DFT results

formula  symmetry  method  remark  lowest Γ-point phonon frequency excluding acoustic modes (imaginary reported as negative) [cm^-1]
Mg$_{2}$RhAu  P4/mmm  DFT (PBEsol)  -  111.8
NiAgCu2Al6  P3m1  EAM (force field)  -  35.83
Fe2Co2Al7  C2/m  DFT (PBEsol)  -  134.5
Sc$_{2}$Mn$_{2}$Ga$_{2}$C  C2/m  DFT (PBEsol)  -  129.1
PtAg$_{3}$Zn$_{4}$  P4/mmm  PET-OMat-S (machine-learned potential)  doubtful: it relaxed to a cell whose proportions differ from the given one's by over 8%  37.68
CaZn$_{3}$Ga  I4mm  MACE-MPA-0 (machine-learned potential)  -  66.77
Sb2OSSe  C2/m, #12  rVV10  -  31.29
RbAu$_{3}$Si  R3m  SevenNet-0 (machine-learned potential)  -  27.19